1. LaF3(0001), ligand transfer F* + SiCl4 → Cl* + SiFCl3, which hands Cl to a top La atom (originally bonded to 9 F; already with 2 Cl in place of as many F), 1.33 nm² cell: RPBE//r2SCAN+rVV10 (remark: not checked against measurements) E$_{ads}$ of the reactant prior to reaction (more negative = stronger binding) 0.40 eV
2. gas-phase DEA reaction MoHF$_5$ + e⁻ → MoF$_5$ + H⁻: PBE0-D3(BJ)//ωB97X-D3(BJ) (remark: not checked against measurements) thermochemical onset at 0 K 0.49 eV
3. α-cristobalite SiO$_2$(101) with a single-silanol density of 4.9 nm⁻², band of the symmetric C-H stretch of CH2 bonded to C and Si (one mode per cell) at the reacting site after the step O-H* + Si(nPr)(OMe)3 → O-Si(nPr)(OMe)2* + MeOH, 1.6 nm² cell: GGA-PBEsol (remark: such values missed their lab check in r2SCAN+rVV10; the product may have lower forms) harm. freq. 2933 cm^-1
4. amorphous Ga-Zn oxide (Ga:Zn = 1:1), Zn atom (bonded to 4 O at 1.92 to 2.02 Å), defect-free, quenched sample 1: r²SCAN (remark: such values missed their lab check; a learned potential made the glass) ⁶⁷Zn quadrupole coupling constant (C_Q) 11.0 MHz, EFG tensor asymmetry 0.36